{"formula": "calcium magnesium selenide Ca3MgSe4", "sg": "Imm2", "xc": "PBEsol", "bulk modulus B_0 [GPa]": 42}
{"formula": "VTi2Ge2Si4", "sg": "C222", "xc": "PBEsol", "bulk modulus B_0 [GPa]": 154}